Calculated properties

compound & symmetry & functional & remark & result \\
\hline
GaAs0.125P0.5625Sb0.3125/Ge on Ge(110) & - & HSE06 + spin-orbit coupling & this method failed a lab check: barrier for electrons & electron barrier from the first layer into the second -0.326 eV \\
calcium(100) on a barium orthostannate (001) substrate & - & r²SCAN+rVV10 with HSE06 band edges & this method failed a lab check: a barrier's change between two metals on one substrate & electron barrier 0.102 eV; hole barrier 4.32 eV \\
Co2FeSi(110)/ZrRh3(110) junction & - & r²SCAN+rVV10 & - & work of separation 4.68 J/m²; shortest distance across 2.39 Å; contact potential 0.505 eV \\
β-(InxGa1−x)2O3 (x = 0.125)/β-AlxIn1−xGaO3 (x = 0.75), coherently strained to (−201)-oriented β-Ga2O3 & - & a dielectric-dependent hybrid + spin-orbit coupling & this method failed a lab check: barrier for holes & hole barrier from the first layer into the second 0.0965 eV \\
cubic KY3F10 & - & r²SCAN & - & shear modulus 46 GPa; Young's modulus 119 GPa \\
germanium/AlxGa1−xAs (x = 0.6875), coherently strained to (110)-oriented GaAs & - & HSE06 + spin-orbit coupling & this method failed a lab check: barrier for electrons & electron barrier from the first layer into the second 0.195 eV \\
2D heterostructure titanium nitride bromide/PtTeS & - & r²SCAN+rVV10 with HSE06 band edges & - & electron barrier from the lower sheet into the upper -0.0815 eV \\
bcc tungsten(110) on a La2Pd2O5(100) substrate & - & r²SCAN+rVV10 with HSE06 band edges & this method failed a lab check: a barrier's change between two metals on one substrate & electron barrier 0.629 eV; hole barrier 2.23 eV \\
potassium chloride (110)/copper indium telluride (110) junction, lattice match 2 & - & r²SCAN+rVV10 & - & work of separation 0.453 J/m²; shortest distance across 2.53 Å; interface dipole -1.65 eV \\
R3m BaTiO3(11-20) on P21/c SrNb2O6(010) & - & r²SCAN+rVV10 with HSE06 band edges & - & valence offset (film less substrate) 0.429 eV; conduction offset (film less substrate) -0.415 eV \\
zinc(0001) deposited on TaN-terminated ε-Fe2N-type ditantalum nitride (11−21) & - & r²SCAN+rVV10 & - & work of separation 2.58 J/m²; contact angle 0 degrees; spacing 2.18 Å \\
Fm-3m Cu(100) on I-42d CuGaSe2(103), fit 2 & - & r²SCAN+rVV10 & this method failed a lab check: work of separation & work of separation 1.69 J/m² \\
palladium(111)/SrMg2As2(0001) junction, lattice match 2 & - & r²SCAN+rVV10 & this method failed a lab check: work of separation & work of separation 2.18 J/m² \\
barium zirconate (100)/Ba5Sb4(100) junction & - & r²SCAN+rVV10 & - & work of separation 0.897 J/m²; shortest distance across 2.77 Å; interface dipole -1.74 eV \\
Pna21 CdP2(100) on R-3 BaSnF6(10-10) & - & r²SCAN+rVV10 & - & work of separation 0.324 J/m²; shortest distance across 2.56 Å; interface dipole 0.175 eV \\
aluminum(110)/Hf5Al3N(10-10) junction & - & r²SCAN+rVV10 & - & work of separation 2.81 J/m²; shortest distance across 2.61 Å; contact potential -0.490 eV \\
ML arsenene/vanadium diselenide & - & r²SCAN+rVV10 with HSE06 band edges & this method failed a lab check: a barrier's change between two contacts, against spectra & electron barrier 1.34 eV; hole barrier 0.766 eV \\
silver(111)/Ba2HfS4(001) junction & - & r²SCAN+rVV10 & this method failed a lab check: work of separation & work of separation 0.781 J/m² \\
2D heterostructure tin monoxide/BiITe & - & r²SCAN+rVV10 & - & binding energy 10.7 meV/Å²; spacing 3.89 Å; interface dipole -0.0434 eV \\
Ba3W2O9(11-23)/silicon(110) heterostructure & - & r²SCAN+rVV10 with HSE06 band edges & - & valence offset (film less substrate) -4.00 eV; conduction offset (film less substrate) -0.192 eV \\
CuAl(001)/copper aluminum ditelluride (001) junction & - & r²SCAN+rVV10 & - & shortest distance across 2.33 Å; interface dipole -1.08 eV \\
platinum diselenide (0001)/Ta3AlC2(0001) junction & - & r²SCAN+rVV10 & - & work of separation 2.39 J/m²; shortest distance across 2.53 Å; contact potential -0.0889 eV \\
hafnium(10-10)/nickel arsenide (10-11) junction & - & r²SCAN+rVV10 & - & work of separation 4.15 J/m²; shortest distance across 2.39 Å; contact potential -0.690 eV \\
tantalum nitride (10-10) (P-6m2)/monoclinic alumina(100) junction & - & r²SCAN+rVV10 & this method failed a lab check: work of separation & work of separation 2.07 J/m² \\
PbRe2O6 & R-3m & r²SCAN & - & density 9.56 g/cm³; energy above competing phases 12 meV/atom; cohesive energy 5.51 eV/atom; states at Fermi level 0.26 per eV per atom \\
ML molybdenum ditelluride/niobium disulfide & - & r²SCAN+rVV10 with HSE06 band edges & this method failed a lab check: a barrier's change between two contacts, against spectra & electron barrier 1.40 eV; hole barrier -0.0225 eV \\
lithium oxide (111)/bismuth oxyselenide (112) heterostructure & - & r²SCAN+rVV10 with HSE06 band edges & - & valence offset (film less substrate) -0.866 eV; conduction offset (film less substrate) 4.85 eV \\
W3Hf gate electrode on amorphous alumina & - & r²SCAN & a learned potential made the glass & work function of the parted electrode 3.64 eV; unrelaxed work of separation 2.76 J/m² \\
aluminum tantalate (001)/thorium tetrachloride (101) junction & - & r²SCAN+rVV10 & - & work of separation 0.467 J/m²; shortest distance across 2.35 Å; interface dipole -0.548 eV \\
tantalum(110)/calcium sulfide (100) junction & - & r²SCAN+rVV10 & - & shortest distance across 2.59 Å; interface dipole 2.74 eV \\
InAs1−xSbx (x = 0.3125)/InxAl1−xSb (x = 0.125), coherently strained to (001)-oriented Al0.25Ga0.75Sb & - & HSE06 + spin-orbit coupling & a layer has next to no gap & electron barrier from the first layer into the second 1.32 eV; hole barrier from the first layer into the second 0.0505 eV; calculated second layer's gap 1.37 eV \\
Ti4N5 & I4/m & r²SCAN & - & net magnetic moment 0.00 μB per atom \\